DFT results

zincblende SiC, defect pair of a Si-site vacancy and interstitial H, 3C polytype, charge 0, spin 3/2, about C3v symmetry, nucleus: C with 3 Si at 1.85 Å, with the most spin, mean of 3 alike by DFT-HSE06 (remark: a state with opposed spins is lower; not HSE06's ground state) -> carbon-13 contact hyperfine coupling 33.4 MHz, dipolar part of the ¹³C hyperfine interaction, (A∥ − A_iso)/2 21.4 MHz, net spin within the atom's Voronoi cell 0.737 electrons, local s-channel spin population (PAW-sphere projection) 0.027 electrons, p contribution to the site's PAW-sphere spin magnetisation 0.364 electrons
C [Fd-3m], Cl on C's site, charge 0, spin 3/2, about C2v symmetry, nucleus: C with 3 C at 1.48 to 1.49 Å and 1 Cl at 2.05 Å, with the most spin, mean of 2 alike by r2SCAN on HSE06 geometries (remark: the ground state is unsure; in a test radical the isotropic part was over 25% off the all-electron value) -> carbon-13 contact hyperfine coupling 66.3 MHz, dipolar part of the ¹³C hyperfine interaction, (A∥ − A_iso)/2 24.8 MHz